First-principles data

Compound	Space group	System	Method	Remark	EA [eV]	measured
Ba2CaMoO6	Fm-3m	(110)-oriented surface, d_slab = 6.0 Å	DFT-r2SCAN	-	2.11	-
Sb4SeTe5	Cm	(010)-oriented surface, d_slab = 6.3 Å	DFT-PBE	-	4.21	-
Bi2Sb2SeTe5	C2/m	2D form, 2 monolayers	r2SCAN+D3(BJ)	-	4.48	-
In2AlP3	Imm2	(010)-oriented surface, d_slab = 18.2 Å	LAK	-	3.86	-
zircon-type lutetium orthovanadate	-	(110)-oriented surface, d_slab = 9.9 Å	DFT-PBEsol	-	5.03	-
3R-MoSSe	-	2D form, 2 monolayers	HSEsol	doubtful	4.80	-
P-gold monobromide	-	2D form, 4 monolayers	r2SCAN+D3(BJ)	-	3.59	-
In2GaAlN4	P3m1	(11-20) surface, 8.4 Å film	DFT (LDA)	-	4.93	-
SiGe	Pmma	(001)-oriented surface, 11.2 Å thick hydrogen-passivated film	HSE06@PBE	-	3.38	-
GaAlS3	C2/m	(001)-oriented surface, d_slab = 13.5 Å	HSE06@PBE	-	4.56	-
ilmenite-type LN	-	(0001)-oriented surface, d_slab = 18.9 Å	optB88-vdW	-	3.00	LiNbO3 (R3c): electron affinity 1.5 eV
MgTaNbO6	P-42_1m	(100)-oriented surface, d_slab = 7.1 Å	DFT-PBEsol	-	5.18	-
CdZnSe2	R3m	(11-20) surface, 4.1 Å film	AM05	-	3.35	-
In2SeS	-	neutral missing S atom in a sheet, cell size N_atoms = 36	HSE03	-	4.64	-
AlN (aluminum nitride)	-	(001)-oriented film, approx. thickness 8 Å, In instead of the outermost Al	revPBE	-	1.34	-
GeBiSbSe4	-	2D form	vdW-DF2	doubtful	4.97	-